At the r2SCAN+U level, monoclinic Lu2CoHfO6 (#14) shows a D_calc of 9.53 g cm⁻³ and an E_hull (compound itself excluded from the hull) of 59 meV atom⁻¹.
At the r²SCAN level, Ti7Ga5 (P4/mmm) shows a D_calc of 6.02 g cm⁻³, an E_hull (compound itself excluded from the hull) of 51 meV atom⁻¹, a crystal binding energy relative to isolated atoms of 4.38 eV per atom and a total DOS at the Fermi energy of 0.78 per eV per atom.